chalcopyrite CdGeAs₂, Pd on the Ge site (PdGe), 1 in 8 by DFT-r2SCAN => unit-cell parameter a 5.994 Å, cell parameter along the c axis 11.24 Å, average distance from the dopant site to its 4 nearest neighbors 2.409 Å, volume change per atom -0.205 %
BaIrIn2 (space group R3m), (11-20) surface, 9.3 Å film by HSEsol => density of electronic states g(E) within roughly 0.2 eV on either side of the Fermi level 0.664 states/eV per atom
In2GaAs3 (space group C2221), (110) surface, 11.3 Å film by DFT-HSE06 => IP 4.94 eV
Hf4NbVGe4 (space group P4/m) by mBEEF => heat of formation -0.67 eV/atom